Fr2NaAsBr6 in Fm-3m, (110) surface, 11.7 Å film by HSE06 hybrid DFT => ionization energy 6.54 eV